Q: What does r2SCAN give for an O atom (bonded to 2 In, 1 Ga and 1 Zn; 3.98 Å from the defect) at interstitial H (charge +1; as a hydroxyl; nearest metals Zn at 2.4 Å, Zn at 2.5 Å, In at 2.7 Å, Ga at 2.7 Å and Zn at 2.8 Å) in amorphous InGaZnO4 (cooled at 3 K/ps) (remark: such values missed their lab check; a learned potential made the glass; includes a lasting rearrangement of the glass)?
A: The ¹⁷O quadrupole coupling constant (C_Q) is -2.74 MHz and the electric-field-gradient (EFG) asymmetry η is 0.57.